{"formula": "NaZrPd6(310) slab", "sg": "P4/mmm, no. 123", "xc": "r²SCAN", "surface formation energy [J m⁻²]": 1.4}
{"formula": "RhMoTe4", "sg": "Pmn21, no. 31", "xc": "r²SCAN+D4", "density [g/cm^3]": 7.56, "E_compound − E_competing phases [meV/atom]": 82, "density of states at the Fermi energy [per eV per atom]": 0.19}
{"formula": "Cd14GeTe16", "sg": "P1, no. 1", "xc": "r²SCAN+rVV10", "density [g/cm^3]": 5.74, "E_compound − E_competing phases [meV/atom]": 17, "cohesive energy [eV atom⁻¹]": 2.48}
{"formula": "AgVF6", "sg": "C2/m, no. 12", "xc": "r²SCANh", "ΔEf [eV atom⁻¹]": -2.6}
{"formula": "KNa3Ge12P12(100) slab", "sg": "P4/m, no. 83", "xc": "r²SCAN+rVV10", "E_vac − E_VBM [eV]": 3.4}
{"formula": "Mg2Ni3Ga", "sg": "R-3m", "case": "(0001) surface, no spin", "xc": "r²SCAN", "E_vac − EF [eV]": 3.7}
{"formula": "KRh5P3", "sg": "Cmcm", "xc": "r²SCAN", "density [g/cm^3]": 7.38, "cohesive energy [eV atom⁻¹]": 4.87, "density of states at the Fermi energy [per eV per atom]": 0.552}
{"formula": "Be3Rh2I12", "sg": "P622", "xc": "HSE06", "calculated lowest direct bandgap [eV]": 2.40, "bandgap calculated with spin–orbit coupling (SOC) [eV]": 2.26}
{"formula": "Mn3GaB", "sg": "Pm-3m, no. 221", "xc": "r²SCAN", "largest local moment [μB]": 3.06, "magnetization [T]": 1.71, "abs(P(EF)) [%]": 16, "magnetic energy difference ΔE = E_other − EFM (lowest-energy other order) [meV per magnetic atom]": 53.1}
{"formula": "Ta12Nb3Hg3N7", "sg": "P-31m, no. 162", "xc": "r²SCAN", "shear modulus of elasticity [GPa]": 102, "modulus of elasticity [GPa]": 265}
{"formula": "CdCl2", "sg": "P42/mnm", "case": "(110) surface", "xc": "HSE06, as a correction to r²SCAN+rVV10", "ionization potential from the HSE06 hybrid functional [eV]": 8.89, "E_vac − EC (HSE06) [eV]": 4.94}
{"formula": "Dy7As3Se6", "sg": "P-31m, no. 162", "xc": "HSE06", "remark": "4f levels left out", "calculated lowest direct bandgap [eV]": 1.89, "bandgap calculated with spin–orbit coupling (SOC) [eV]": 0.69}
{"formula": "Zr5TiNi6As5P", "sg": "P21/m, no. 11", "xc": "r²SCAN", "shear modulus of elasticity [GPa]": 78, "modulus of elasticity [GPa]": 204}
{"formula": "Rb4Hf2ZrSn2O12", "sg": "P-3m1, no. 164", "xc": "r²SCAN", "density [g/cm^3]": 6.62, "E_compound − E_competing phases [meV/atom]": 59}
{"formula": "BaCuInS3", "sg": "Cmcm", "case": "(132) surface", "xc": "r²SCAN+rVV10", "remark": "perhaps lowered by a distortion", "surface formation energy [J m⁻²]": 0.6}
{"formula": "Cu8P2S5", "sg": "Cm, no. 8", "xc": "r²SCAN", "ΔEf [eV atom⁻¹]": -0.2}
{"formula": "Ba16Hf8S35", "sg": "P1", "xc": "HSE06", "calculated lowest direct bandgap [eV]": 0.91}
{"formula": "Ba2HfO4", "sg": "I4/mmm, no. 139", "xc": "r²SCAN", "density [g/cm^3]": 7.34, "cohesive energy [eV atom⁻¹]": 6.54}
{"formula": "YBO3(10-14) slab", "sg": "R-3c, no. 167", "xc": "r²SCAN+rVV10", "surface formation energy [J m⁻²]": 1.1}
{"formula": "La2Ru", "sg": "Pnma, no. 62", "xc": "r²SCAN", "ΔEf [eV atom⁻¹]": -0.3}
{"formula": "RbK3Li12Nb16O32", "sg": "P-3m1, no. 164", "xc": "r²SCAN", "net magnetic moment μ [μB per atom]": 0.0}
{"formula": "Ni4PtO6", "sg": "Fddd", "xc": "r²SCAN+U", "density [g/cm^3]": 7.80, "E_compound − E_competing phases [meV/atom]": 63}
{"formula": "Li2GeSe3", "sg": "Cmc21, no. 36", "xc": "r²SCAN+rVV10", "lowest hole effective mass in any crystal direction [mₑ]": 0.31, "hole effective mass in the heaviest direction [mₑ]": 3.03, "magnitude of the exchange splitting of the valence band edge [eV]": 0.00, "energy separation to the next band at the valence band maximum [eV]": 0.24}
{"formula": "AuTaV2O8", "sg": "C2/m", "case": "(10-1) surface, on: cation", "xc": "r²SCAN+U", "E_ads(H2O) on a metal or metalloid ion [eV]": -1.19, "E_ads(NH3) on a metal or metalloid ion [eV]": -1.54, "ΔΔE_ads(H2O − NH3) at a metal/metalloid ion site [eV]": 0.35}